When PtRhO<sub>4</sub> (space group Cmmm) (uniaxial strain ε = +1.5% along [010]) is calculated with MACE-MPA-0 (machine-learned potential), the elastic strain energy is 2.214 meV/atom and the applied uniaxial stress (σ > 0 for tension) is 4.139 GPa.
We ran PBE+D3(BJ) on Si<sub>4</sub>CGe<sub>3</sub> (space group Amm2) (uniaxial strain ε = -1.6% along [010]) and found that its elastic strain energy is 2.468 meV/atom and its applied uniaxial stress (σ > 0 for tension) is -2.765 GPa.
We ran MACE-MPA-0 (machine-learned potential) on Pb<sub>4</sub>MgSSe<sub>4</sub> (space group I4mm) (+2.4% equibiaxial strain in (110)) and found that its elastic strain energy is 8.299 meV/atom and its mean biaxial stress (tension positive) is 1.743 GPa.
When Li2NiMn3O8 (space group R-3m) (+0.5% biaxial strain in the (0001) plane) is calculated with DFT-HSE06 (remark: not the ground state; doubtful: it includes the strain energy of another functional's geometry), the elastic strain energy is 2.771 meV/atom.
We ran PET-MAD-S 1.6 (machine-learned potential) on Al<sub>5</sub>Ga<sub>2</sub>P<sub>2</sub>As<sub>5</sub> (space group R3m) (uniaxial ε_[1-100] = -4.5%, ε<sub>⊥</sub> = 0) and found that its elastic strain energy is 20.09 meV/atom and its applied uniaxial stress (σ > 0 for tension) is -6.634 GPa.
When ZrSrO<sub>3</sub> (space group Imma) ((001) biaxial strain, ε<sub>∥</sub> = -2.4%, ε<sub>⊥</sub> = 0) is calculated with rigid-ion Morse (force field), the elastic strain energy is 19.86 meV/atom and the mean biaxial stress (tension positive) is -9.937 GPa.
When ZnO (space group F-43m) (+2% equibiaxial strain in (111)) is calculated with DFT-r2SCAN, the elastic strain energy is 7.372 meV/atom and the mean biaxial stress (tension positive) is 5.019 GPa.
We ran DFT (LDA) on SnCuAg<sub>2</sub> (space group Pmm2) ((001) biaxial strain, ε<sub>∥</sub> = +2%, ε<sub>⊥</sub> = 0) and found that its elastic strain energy is 10.86 meV/atom and its mean biaxial stress (tension positive) is 5.009 GPa.
When ordered PbCdS<sub>1.75</sub>Se<sub>0.25</sub> (space group Cm) (uniaxial strain ε = +2.4% along [001]) is calculated with DFT-PBEsol, the elastic strain energy is 0.627 meV/atom and the applied uniaxial stress (σ > 0 for tension) is 0.332 GPa.
We ran PBE+D3(BJ) on BiTeCl (space group P6<sub>3</sub>mc) (+3% equibiaxial strain in (0001)) and found that its elastic strain energy is 8.620 meV/atom and its mean biaxial stress (tension positive) is 1.392 GPa.
When ordered SnS<sub>1.5</sub>Se<sub>0.5</sub> (space group Pmc2<sub>1</sub>) (uniaxial strain ε = +2% along [010]) is calculated with SevenNet-0+D3(BJ) (machine-learned potential), the elastic strain energy is 2.317 meV/atom and the applied uniaxial stress (σ > 0 for tension) is 1.587 GPa.
We ran PET-OMat-S (machine-learned potential) on Li2FeNi3O8 (space group R-3m) (-1.5% uniaxial strain along [0001]) and found that its elastic strain energy is 1.307 meV/atom and its applied uniaxial stress (σ > 0 for tension) is -2.799 GPa.
We ran PET-OMat-S (machine-learned potential) on PtCoGeSi (space group Pm) (-0.75% equibiaxial strain in (001)) and found that its elastic strain energy is 1.391 meV/atom and its mean biaxial stress (tension positive) is -2.102 GPa.
When ordered Sn<sub>0.375</sub>Ge<sub>0.625</sub> (space group P3m1) (+1% equibiaxial strain in (0001)) is calculated with DFT-PBEsol, the elastic strain energy is 1.801 meV/atom and the mean biaxial stress (tension positive) is 1.208 GPa.
We ran SevenNet-0 (machine-learned potential) on Ta<sub>2</sub>O<sub>5</sub> (space group Pmm2) (+3% equibiaxial strain in (001)) (remark: doubtful) and found that its elastic strain energy is 30.15 meV/atom and its mean biaxial stress (tension positive) is 11.99 GPa.
When Ta<sub>3</sub>CaPb<sub>2</sub>O<sub>9</sub> (space group P4/mmm) (+1% equibiaxial strain in (001)) is calculated with PET-MAD-S 1.6 (machine-learned potential), the elastic strain energy is 3.238 meV/atom and the mean biaxial stress (tension positive) is 3.888 GPa.